TPSS gives CaHgF4 in P4/mmm (remark: doubtful: it includes the strain energy of another functional's geometry) an enthalpy of mixing ΔH_mix from the Fm-3m end members CaF2 and HgF2 of -0.333 meV/atom.